Computed values

[r²SCAN+rVV10] amorphous HfO2 with 6.7 OH per nm², reaction C2F3O2* + H2O → CF3COOH + OH* at a full inhibitor layer of CF3COOH (bound by CF3COOH + OH* → C2O2F3* + H2O; 4.2 per nm²), 1.19 nm² cell (remark: this method missed its lab check on layers' densities and losses; a higher saddle may lie on the way; one patch of a glass that a learned potential made): activation energy from the adsorbed state = 1.60 eV, ETS relative to the separated reactants = 0.33 eV
[optB88-vdW//r²SCAN+rVV10] clean TiN (100) facet, reaction EtI → C2H4I* + H* (by C-H scission, with the H going to the surface's N; EtI = iodoethane), 1.16 nm² supercell (remark: r2SCAN+rVV10 missed its lab check on barriers; a lower path may exist): activation energy from the adsorbed state = 1.19 eV, ETS relative to the separated reactants = 0.48 eV
[r²SCAN+rVV10] (101) face of α-cristobalite (SiO2) bearing 4.9 chlorine atoms per square nanometer, reaction Mo(PhEt)2 → Mo(PhEt)* + PhEt (Mo(PhEt)2 = bis(ethylbenzene)molybdenum), 1.63 nm² supercell (remark: this method missed its lab check on barriers; a higher saddle may lie on the way; a lower path may exist): activation energy from the adsorbed state = 2.55 eV, ETS relative to the separated reactants = 1.90 eV